Calculated properties

Compound; Space group; System; Method; Remark; Result
Sn2SSe; R3m, #160; neutral tin vacancy (V_Sn) (next to 3 Se), 28-atom supercell, referenced to the pure elements; HSE06; doubtful: it includes the strain energy of another functional's geometry; defect formation enthalpy ΔHf 0.97 eV
Sr3Zn8Ga3; P-1, #2; neutral zinc vacancy (V_Zn) (6-fold site), supercell size: 28 atoms; r2SCAN+D4; -; near-Fermi-level density of states (DOS, window half-width ≈ 0.4 eV) 0.401 states/eV per atom